Computed values

crystal & theory & remark & reaction energy E$_{rxn}$, non-interacting separate adsorbates [eV] \\
\hline
the reaction Ti(NH)Cl* → Ti(NH)* + Cl* on N/Ti-terminated TiN(100) & RPBE//rev-vdW-DF2 & this method puts whole depositions too far uphill & 1.39 \\